Calculated properties

r2SCAN+D3(BJ) predicts that Nb_{Ti} (site 2 of 2) in Ti₃LaBa₂O₉ [P2/m, no. 10] (substituted fraction x = 1/6) has a density of states within about 0.4 eV of the Fermi level of 0.252 states/eV per atom.